Calculated properties

| Compound | System | Functional | Remark | Result |
|---|---|---|---|---|
| wurtzite GaN with P on 2.08% of the anion sites | stress-free, Ga48PN47 cell | r2SCAN+rVV10 | - | mean Bader net atomic charge on gallium 1.65 e; mean Bader net atomic charge on nitrogen -1.66 e; mean Bader net atomic charge on phosphorus -1.11 e |
| zinc blende GaN co-doped with 8.33% Be and 8.33% Si on the cation sites | stress-free, one quasi-random Ga40Be4Si4N48 cell | r2SCAN+rVV10 | - | mean Bader net atomic charge on gallium 1.65 e; mean Bader net atomic charge on silicon 3.14 e; mean Bader net atomic charge on beryllium 1.73 e; mean Bader net atomic charge on nitrogen -1.78 e |
| layered hexagonal (held flat) GaN with Ca on 8.33% of the cation sites and Hf on 8.33% of the cation sites | clamped to the wurtzite phase's (0001) plane at +2% biaxial strain, one quasi-random Ga40Ca4Hf4N48 cell | r2SCAN+rVV10 | - | mean Bader net atomic charge on gallium 1.68 e; mean Bader net atomic charge on calcium 1.41 e; mean Bader net atomic charge on hafnium 2.37 e; mean Bader net atomic charge on nitrogen -1.71 e |
| wurtzite GaN alloyed with Sr and Hf at 8.33% and 8.33% of the cation sites, respectively | stress-free, one quasi-random Ga40Sr4Hf4N48 cell | r2SCAN+rVV10 | - | mean Bader net atomic charge on gallium 1.64 e; mean Bader net atomic charge on strontium 1.45 e; mean Bader net atomic charge on hafnium 2.35 e; mean Bader net atomic charge on nitrogen -1.68 e |
| cubic rocksalt (B1) GaN with 8.33% iron substitution on the cation sublattice | stress-free, one quasi-random Ga44Fe4N48 cell | r2SCAN+rVV10 | an electronic state is unsure | mean Bader net atomic charge on gallium 1.76 e; mean Bader net atomic charge on iron 1.62 e; mean Bader net atomic charge on nitrogen -1.75 e |